Calculated properties

## Y3C in P-3m1, no. 164
r2SCAN+D4 results
magnetic moment: 0.0 μB per atom

## Cu2As in P4/nmm, no. 129
DFT-r2SCAN results
magnetic moment: 0.0 μB per atom

## Th5Ge3 in P6_3/mcm, no. 193
DFT-r2SCAN results
magnetic moment: 0.0 μB per atom

## Tb2Ni2Zn in Immm, no. 71
DFT-PBEsol results
remark: 4f moments left out
magnetic moment: 0.0 μB per atom

## shandite-type Pd3Pb2Se2
DFT-r2SCAN results
magnetic moment: 0.0 μB per atom

## BaPt2S3 in P41212
DFT-HSE06 results
magnetic moment: 0.0 μB per atom

## KMo2SbO8 in P-1, no. 2
DFT-r2SCAN results
magnetic moment: 0.0 μB per atom

## Ti4O5 in I4/m, no. 87
DFT-r2SCAN results
magnetic moment: 0.0 μB per atom

## Sr4Ta2O9 in P-3c1
DFT-r2SCAN results
magnetic moment: 0.0 μB per atom

## Ni2NbBO6 in Pnma, no. 62
DFT-HSE06 results
magnetic moment: 0.0 μB per atom

## NdHfSbO6 in P312, no. 149
DFT-HSE06 results
remark: 4f moments left out
magnetic moment: 0.0 μB per atom

## BaNdEuNbO6 in P-1
DFT-r2SCAN results
remark: 4f moments left out; the magnetic order is undecided
magnetic moment: 0.0 μB per atom